{"formula": "Be2AlNbO6", "sg": "R-3", "case": "temperature: 600", "xc": "r2SCAN meta-GGA", "phonon thermal conductivity κ_ph in the direction where it is highest, from the Boltzmann equation with r2SCAN at 600 K [W m-1 K-1]": 7.45, "r2SCAN-BTE orientationally averaged lattice thermal conductivity at 600 K in the isotopically pure limit [W m-1 K-1]": 7.03, "Γ_4ph/Γ_total of heat-carrying phonons at 600 K (r2SCAN, BTE) [%]": 7.0, "phonon mean free path at 50% cumulative lattice thermal conductivity at 600 K (BTE, r2SCAN) [nm]": 16.5, "r2SCAN-BTE κ_l ∥ a at 600 K [W m-1 K-1]": 7.45, "κ_ph(600 K) parallel to b from the Peierls–Boltzmann equation at the r²SCAN level [W m-1 K-1]": 7.45}
{"formula": "wollastonite-1A (CaSiO3)", "xc": "r2SCAN meta-GGA", "phonon thermal conductivity κ_ph in the direction where it is highest, from the Boltzmann equation with r2SCAN at 600 K [W m-1 K-1]": 3.53}
{"formula": "PbCa2", "sg": "Pnma, No. 62", "case": "temperature: 600", "xc": "r2SCAN meta-GGA", "phonon thermal conductivity κ_ph in the direction where it is highest, from the Boltzmann equation with r2SCAN at 600 K [W m-1 K-1]": 0.78, "r2SCAN-BTE orientationally averaged lattice thermal conductivity at 600 K in the isotopically pure limit [W m-1 K-1]": 0.66, "Γ_4ph/Γ_total of heat-carrying phonons at 600 K (r2SCAN, BTE) [%]": 13.0, "phonon mean free path at 50% cumulative lattice thermal conductivity at 600 K (BTE, r2SCAN) [nm]": 11.2, "r2SCAN-BTE κ_l ∥ a at 600 K [W m-1 K-1]": 0.56, "κ_ph(600 K) parallel to b from the Peierls–Boltzmann equation at the r²SCAN level [W m-1 K-1]": 0.78}
{"formula": "orthorhombic Sr2Ge", "xc": "r2SCAN meta-GGA", "phonon thermal conductivity κ_ph in the direction where it is highest, from the Boltzmann equation with r2SCAN at 600 K [W m-1 K-1]": 0.75, "r2SCAN-BTE orientationally averaged lattice thermal conductivity at 600 K in the isotopically pure limit [W m-1 K-1]": 0.71, "Γ_4ph/Γ_total of heat-carrying phonons at 600 K (r2SCAN, BTE) [%]": 16.0, "phonon mean free path at 50% cumulative lattice thermal conductivity at 600 K (BTE, r2SCAN) [nm]": 5.0, "r2SCAN-BTE κ_l ∥ a at 600 K [W m-1 K-1]": 0.69, "κ_ph(600 K) parallel to b from the Peierls–Boltzmann equation at the r²SCAN level [W m-1 K-1]": 0.70}
{"formula": "Al2SiO5", "sg": "Pnnm", "case": "temperature: 600", "xc": "r2SCAN meta-GGA", "phonon thermal conductivity κ_ph in the direction where it is highest, from the Boltzmann equation with r2SCAN at 600 K [W m-1 K-1]": 7.38, "r2SCAN-BTE orientationally averaged lattice thermal conductivity at 600 K in the isotopically pure limit [W m-1 K-1]": 5.79, "Γ_4ph/Γ_total of heat-carrying phonons at 600 K (r2SCAN, BTE) [%]": 10.7, "phonon mean free path at 50% cumulative lattice thermal conductivity at 600 K (BTE, r2SCAN) [nm]": 20.0, "r2SCAN-BTE κ_l ∥ a at 600 K [W m-1 K-1]": 3.90, "κ_ph(600 K) parallel to b from the Peierls–Boltzmann equation at the r²SCAN level [W m-1 K-1]": 6.01}
{"formula": "VAcO4", "sg": "P2_1/c, No. 14", "case": "temperature: 600", "xc": "r2SCAN meta-GGA", "phonon thermal conductivity κ_ph in the direction where it is highest, from the Boltzmann equation with r2SCAN at 600 K [W m-1 K-1]": 1.67, "r2SCAN-BTE orientationally averaged lattice thermal conductivity at 600 K in the isotopically pure limit [W m-1 K-1]": 1.45, "Γ_4ph/Γ_total of heat-carrying phonons at 600 K (r2SCAN, BTE) [%]": 14.0, "phonon mean free path at 50% cumulative lattice thermal conductivity at 600 K (BTE, r2SCAN) [nm]": 8.3, "r2SCAN-BTE κ_l ∥ a at 600 K [W m-1 K-1]": 1.32, "κ_ph(600 K) parallel to b from the Peierls–Boltzmann equation at the r²SCAN level [W m-1 K-1]": 1.36}